When a single Ru atom adsorbed on the Cu(100) surface at a biaxial tensile strain of 3% is calculated with transition-state theory on RPBE with r²SCAN+rVV10's prefactor (remark: not checked against measurements; the adatom is metastable, as it's lower once it enters or rearranges the surface), the per-path rate constant for hopping in the lowest-barrier direction at 25 °C is 0.027 s⁻¹, the per-path rate constant for hopping in the lowest-barrier direction at 100 °C is 19 s⁻¹, the per-path rate constant for hopping in the lowest-barrier direction at 250 °C is 33000 s⁻¹ and the per-path rate constant for hopping in the lowest-barrier direction at 400 °C is 2e+06 s⁻¹.